| Formula | Space group | Method | Result | experiment |
|---|---|---|---|---|
| orthorhombic GeNbPt2 | Pmma | r²SCAN | unscreened Drude plasma energy 4.41 eV; minimum Drude plasma frequency over polarization directions 3.47 eV; energy of the lowest plasmon mode 12.80 eV; quasi-static Q_LSPR (−ε_1/ε_2) at 633 nm 0.08; fraction of incident sunlight absorbed by an opaque specimen 40 %; T_lum (film thickness 10 nm) 21 % | - |
| orthorhombic barium molybdate(VI) | Pnma | r²SCAN | mean Ba Bader volume 24.6 Å³; mean Mo Bader volume 10.9 Å³; mean O Bader volume 16.7 Å³ | - |
| hexagonal BHf6Si2 | P-62m | r²SCAN | hafnium 5d density of states at the Fermi energy per eV per hafnium atom 0.57; silicon 3p density of states at the Fermi energy per eV per silicon atom 0.11; boron 2p density of states at the Fermi energy per eV per boron atom 0.080 | - |
| cubic Cs2CuCmBr6 | Fm-3m | r²SCAN+rVV10 shifted to the HSE06 gap | direct absorption onset at α = 10 μm⁻¹ 4.47 eV; direct-transition absorption coefficient α(589 nm) 0.00 per μm; ideal solar cell efficiency for a 0.5 μm thick absorber with direct absorption only 0.0 % | - |
| rhombohedral BiBr6InK2 | R3 | r²SCAN+rVV10 | DOS effective mass m_d* of the conduction band 2.0 m₀; N_c at 300 K 7.3e+19 cm^-3; energy separation between the two lowest conduction bands 0.00 eV; hole mass 0.36 m₀; valence band DOS mass 0.34 m₀; effective density of states in the valence band at 300 K 5.1e+18 cm^-3 | - |
| monoclinic cobalt orthoarsenate | P2_1/c | r²SCAN+U | formation energy per atom -1.4 eV/atom | Co3(AsO4)2 (phase not stated): formation enthalpy = -1864.3 kJ/mol (298.15 K) |
| monoclinic C6H11BrO2 | P2_1/c | r²SCAN+rVV10 | effective mass of electrons 8.70 m₀ | - |
| orthorhombic AgAuZn | Imm2 | r²SCAN | mean Bader charge on silver atoms -0.01 e; mean Bader charge on gold atoms -0.51 e; mean Bader charge on zinc atoms 0.52 e | - |